Simulation summary

- reaction Mo((CH3)3CN)2Cl2* + O* → Mo(CH3C(CH2)(CH3)N)((CH3)3CN)Cl2* + OH* on Mo(110): optB88-vdW//rev-vdW-DF2 (remark: the same calculation in rev-vdW-DF2 missed its lab check) transition-state energy relative to the separately adsorbed reactants 1.50 eV
- pseudomorphic Ni overlayer on clean cubic TaN(100): RPBE (remark: the same calculation in r2SCAN+rVV10 missed its lab check on wetting; depends on the slab's thickness, as the crystal is unstable; includes a change of the substrate itself; a soft, vacancy-free slab, unlike the real crystal; the slab's layers can slide, which moves energies by 0.2 eV) layer 1 addition energy per atom, relative to the equilibrium bulk metal (negative: wets) 0.55 eV, ΔEf (ML 2) per atom vs. unstrained bulk metal -0.12 eV, change in surface energy on adding the first monolayer, relative to the bulk metal 0.92 J/m^2, adsorption energy per atom of the first monolayer, free-atom reference (positive = exothermic) 3.58 eV
- H-saturated Si(100)-2×1 (two H per dimer, one on each Si), reaction Si-H* + Si2Cl6 → Si-Cl* + SiH(SiCl3)Cl2 (ligand's swap with surface hydrogen; SiCl3 = trichlorosilyl), periodic cell with a 1.18 nm² cross section: HSE06-D3(BJ)//r2SCAN+rVV10 (remark: not checked against measurements) energy of adsorption of the unreacted species (exothermic taken as negative) -0.70 eV, E_rxn (non-interacting reactants to non-interacting products) -0.03 eV, reaction energy ΔEr before product desorption, referenced to the separated reactants -0.58 eV, desorption energy of the gaseous byproduct 0.55 eV
- V_O defect in amorphous InGaZnO4 generated with a cooling rate of 3 K/ps, 168-atom supercell, sample 7: HSE06 (relaxed in HSE06) + transition-state theory with r2SCAN prefactors (remark: a learned potential made the glass; not checked against measurements) log₁₀(D / cm² s⁻¹) in charge state +2 at 100 °C -20.5, log₁₀(D / cm² s⁻¹) in charge state +2 at 200 °C -16.7, log₁₀(D / cm² s⁻¹) in charge state +2 at 300 °C -14.2, log₁₀(D / cm² s⁻¹) in charge state +2 at 400 °C -12.5